Calculated properties

When Al10Ru2Yb (space group Cmcm, no. 63) is calculated with DFT (r2SCAN), the interband contribution to ε_2 at 3 eV is 20 and the interband contribution to ε_2 at 5 eV is 11.

We ran DFT (r2SCAN) on In2YSr (space group P4/mmm, no. 123) and found that its interband contribution to ε_2 at 0.5 eV is 15, its interband contribution to ε_2 at 0.75 eV is 24, its interband contribution to ε_2 at 1 eV is 21, its interband contribution to ε_2 at 1.25 eV is 20, its interband contribution to ε_2 at 1.5 eV is 22 and its interband contribution to ε_2 at 2 eV is 26.

We ran DFT (r2SCAN) on Ta3NbRu (space group C2/m) and found that its interband contribution to ε_2 at 0.5 eV is 116, its interband contribution to ε_2 at 0.75 eV is 69, its interband contribution to ε_2 at 1 eV is 51, its interband contribution to ε_2 at 1.25 eV is 45, its interband contribution to ε_2 at 1.5 eV is 39 and its interband contribution to ε_2 at 2 eV is 28.

We ran DFT (r2SCAN) on TiTa5C3 (space group C2/m) and found that its interband contribution to ε_2 at 0.5 eV is 44, its interband contribution to ε_2 at 0.75 eV is 31, its interband contribution to ε_2 at 1 eV is 24, its interband contribution to ε_2 at 1.25 eV is 19, its interband contribution to ε_2 at 1.5 eV is 18 and its interband contribution to ε_2 at 2 eV is 19.

We ran DFT (r2SCAN) on Ag3Ni2Sc3 (space group P-62m, no. 189) and found that its interband contribution to ε_2 at 3 eV is 12 and its interband contribution to ε_2 at 5 eV is 6.3.

We ran DFT (r2SCAN) on YPtCuSi2 (space group P4/nmm) and found that its interband contribution to ε_2 at 3 eV is 11 and its interband contribution to ε_2 at 5 eV is 7.9.

When PtLa6Se2S3 (space group C2/m, no. 12) is calculated with r2SCAN+rVV10, the interband contribution to ε_2 at 3 eV is 3.3 and the interband contribution to ε_2 at 5 eV is 6.5.

We ran DFT (r2SCAN) on Pt5Pu (space group F-43m, no. 216) and found that its interband contribution to ε_2 at 0.5 eV is 110, its interband contribution to ε_2 at 0.75 eV is 73, its interband contribution to ε_2 at 1 eV is 59, its interband contribution to ε_2 at 1.25 eV is 41, its interband contribution to ε_2 at 1.5 eV is 33 and its interband contribution to ε_2 at 2 eV is 24.

We ran DFT (r2SCAN) on CuPd3Y4 (space group Pmm2, no. 25) and found that its interband contribution to ε_2 at 3 eV is 8.0 and its interband contribution to ε_2 at 5 eV is 6.5.

When Y8As3NSe4 (space group R-3m, no. 166) is calculated with DFT (r2SCAN), the interband contribution to ε_2 at 0.5 eV is 24, the interband contribution to ε_2 at 0.75 eV is 11, the interband contribution to ε_2 at 1 eV is 8.8, the interband contribution to ε_2 at 1.25 eV is 5.3, the interband contribution to ε_2 at 1.5 eV is 4.1 and the interband contribution to ε_2 at 2 eV is 2.1.

We ran DFT (r2SCAN) on ZrSrP2 (space group R-3m, no. 166) and found that its interband contribution to ε_2 at 0.5 eV is 0.60, its interband contribution to ε_2 at 0.75 eV is 1.2, its interband contribution to ε_2 at 1 eV is 10, its interband contribution to ε_2 at 1.25 eV is 20, its interband contribution to ε_2 at 1.5 eV is 19 and its interband contribution to ε_2 at 2 eV is 13.

We ran DFT (r2SCAN) on YGa2Ge (space group P4/mmm) and found that its interband contribution to ε_2 at 3 eV is 13 and its interband contribution to ε_2 at 5 eV is 5.9.

When YNi4Sn6 (space group I-42m) is calculated with DFT (r2SCAN), the interband contribution to ε_2 at 3 eV is 16 and the interband contribution to ε_2 at 5 eV is 9.5.

We ran DFT (r2SCAN) on Sr2Mg3Zn2 (space group C2/m) and found that its interband contribution to ε_2 at 3 eV is 5.8 and its interband contribution to ε_2 at 5 eV is 2.2.

When PdNiMg2Ge2 (space group Ibam, no. 72) is calculated with DFT (r2SCAN), the interband contribution to ε_2 at 3 eV is 8.0 and the interband contribution to ε_2 at 5 eV is 7.0.

We ran DFT (r2SCAN) on In5Zn3 (space group Cmmm, no. 65) and found that its interband contribution to ε_2 at 3 eV is 3.8 and its interband contribution to ε_2 at 5 eV is 0.80.

We ran DFT (r2SCAN) on Ag2MgY2 (space group P4/mbm, no. 127) and found that its interband contribution to ε_2 at 3 eV is 6.9 and its interband contribution to ε_2 at 5 eV is 5.4.

When GaInPd4La2 (space group P-3m1, no. 164) is calculated with DFT (r2SCAN), the interband contribution to ε_2 at 3 eV is 9.8 and the interband contribution to ε_2 at 5 eV is 7.3.

We ran DFT (r2SCAN) on ZrY2As3 (space group I4/mmm, no. 139) and found that its interband contribution to ε_2 at 3 eV is 12 and its interband contribution to ε_2 at 5 eV is 9.1.

When PdAu4Zn (space group C2/m) is calculated with DFT (r2SCAN), the interband contribution to ε_2 at 0.5 eV is 36, the interband contribution to ε_2 at 0.75 eV is 21, the interband contribution to ε_2 at 1 eV is 21, the interband contribution to ε_2 at 1.25 eV is 19, the interband contribution to ε_2 at 1.5 eV is 16 and the interband contribution to ε_2 at 2 eV is 11.

When AgNi5Sc6 (space group Cmmm, no. 65) is calculated with DFT (r2SCAN), the interband contribution to ε_2 at 0.5 eV is 16, the interband contribution to ε_2 at 0.75 eV is 13, the interband contribution to ε_2 at 1 eV is 13, the interband contribution to ε_2 at 1.25 eV is 7.8, the interband contribution to ε_2 at 1.5 eV is 5.8 and the interband contribution to ε_2 at 2 eV is 6.8.

When AlNi4U (space group F-43m, no. 216) is calculated with DFT (r2SCAN), the interband contribution to ε_2 at 3 eV is 19 and the interband contribution to ε_2 at 5 eV is 12.

When Ga3Cu4Y2Si (space group P-4m2, no. 115) is calculated with DFT (r2SCAN), the interband contribution to ε_2 at 3 eV is 9.8 and the interband contribution to ε_2 at 5 eV is 8.8.

We ran DFT (r2SCAN) on LaNiCu2 (space group P-1) and found that its interband contribution to ε_2 at 3 eV is 13 and its interband contribution to ε_2 at 5 eV is 7.1.

We ran DFT (r2SCAN) on MgZn6Al2 (space group Immm) and found that its interband contribution to ε_2 at 0.5 eV is 107, its interband contribution to ε_2 at 0.75 eV is 71, its interband contribution to ε_2 at 1 eV is 76, its interband contribution to ε_2 at 1.25 eV is 77, its interband contribution to ε_2 at 1.5 eV is 60 and its interband contribution to ε_2 at 2 eV is 29.

We ran DFT (r2SCAN) on Pd2IrCr (space group P4/mmm, no. 123) and found that its interband contribution to ε_2 at 0.5 eV is 135, its interband contribution to ε_2 at 0.75 eV is 79, its interband contribution to ε_2 at 1 eV is 53, its interband contribution to ε_2 at 1.25 eV is 38, its interband contribution to ε_2 at 1.5 eV is 29 and its interband contribution to ε_2 at 2 eV is 18.

We ran DFT (r2SCAN) on Rh4TaMg3 (space group R-3m, no. 166) and found that its interband contribution to ε_2 at 3 eV is 14 and its interband contribution to ε_2 at 5 eV is 10.

When In3AgPd4Ba2 (space group P-4m2, no. 115) is calculated with DFT (r2SCAN), the interband contribution to ε_2 at 3 eV is 7.6 and the interband contribution to ε_2 at 5 eV is 3.7.

When InTi3O (space group Pm-3m, no. 221) is calculated with DFT (r2SCAN), the interband contribution to ε_2 at 3 eV is 12 and the interband contribution to ε_2 at 5 eV is 8.3.

We ran DFT (r2SCAN) on Zn3Ni2Sc3 (space group P-62m, no. 189) and found that its interband contribution to ε_2 at 3 eV is 12 and its interband contribution to ε_2 at 5 eV is 5.7.

We ran DFT (r2SCAN) on Sc4RhInGa2 (space group R-3m) and found that its interband contribution to ε_2 at 0.5 eV is 44, its interband contribution to ε_2 at 0.75 eV is 37, its interband contribution to ε_2 at 1 eV is 29, its interband contribution to ε_2 at 1.25 eV is 24, its interband contribution to ε_2 at 1.5 eV is 19 and its interband contribution to ε_2 at 2 eV is 14.

We ran DFT (r2SCAN) on Cu4YGe2 (space group Cmmm, no. 65) and found that its interband contribution to ε_2 at 3 eV is 9.7 and its interband contribution to ε_2 at 5 eV is 7.6.